Computed values

- In8AuLa2 in No. 123, Pd substitutional on Au, 1 in 4: r2SCAN+SOC D(E) averaged from about 0.4 eV below to about 0.4 eV above EF 0.417 states/eV per atom
- NiZr4Si4 in No. 12: r²SCAN a-axis lattice constant 9.851 Å, cell length b 3.734 Å, c-axis lattice parameter 8.626 Å
- magnetite (ferrosoferric oxide), P substitutional on O, 12.5% P: r²SCAN (remark: doubtful: the cells may be in different spin or electronic states, so their differences needn't come from the stated change) a-axis lattice constant 8.392 Å, average distance from the dopant site to its 4 nearest neighbors 2.180 Å, volume change per atom -2.135 %
- GaAlNP in Pmc21, O substituting for N, 1 in 8: r²SCAN a-axis lattice constant 3.596 Å, cell length b 6.032 Å, c-axis lattice parameter 5.655 Å, average distance from the dopant site to its 4 nearest neighbors 2.147 Å, volume change per atom 1.512 %
- SnPtRuSc in No. 119, neutral Ru-on-Sc antisite, 32-atom cell: r²SCAN average outward displacement of the defect's nearest neighbors -0.051 Å, largest host-atom relaxation distance 0.110 Å
- MoWV2S8 in No. 187, neutral Mo-on-vanadium antisite, 36-atom cell, from the pure elements: GGA-PBEsol (remark: doubtful: it includes the strain energy of another functional's geometry) formation enthalpy 0.2 eV
- In2AsBi in P-4m2, neutral In-on-As antisite, 32-atom cell, from the pure elements: BEEF-vdW (remark: doubtful: it includes the strain energy of another functional's geometry) formation enthalpy 1.3 eV
- TiMg in No. 129, (101) facet, 13.7 Å film: GGA-PBEsol calculated band gap 0.0 eV
- Co3Al in P-6m2, (11-20) surface, 3.8 Å film: WC D(E) averaged from about 0.2 eV below to about 0.2 eV above EF 1.377 states/eV per atom, spin polarization P close to the Fermi level -55.13 %, highest spin moment of any atom 1.865 Bohr magnetons
- ZrTiHfS3Se3 in No. 146: HSE06+D3 calculated band gap 1.0 eV
- Sn2CoY6 in No. 157, Cd substitutional on Sn, 1 in 6: HSE D(E) averaged from about 0.4 eV below to about 0.4 eV above EF 0.820 states/eV per atom
- PdPb2, (100) film, about 14 Å thick: GGA-PBEsol a-axis lattice constant 5.816 Å, cell length b 6.875 Å, mean NN distance 2.837 Å, thickness d from the bottommost to the topmost atom 12.52 Å